Computed values

isolated Au adatom on the clean (001) surface of tetragonal β-Mo2N-type W2N; rev-vdW-DF2 (remark: the surface is metastable, as it has a lower form); nearest-neighbor W distance at the lowest-energy site: 2.83 Å; Δz from the clean surface's topmost atom, at the most stable binding site: 1.62 Å; atoms-in-molecules (AIM) charge at the lowest-energy site: -0.59 e; abs(ms) of the adatom from Hirshfeld partitioning, lowest-energy adsorption site: 0.00 μB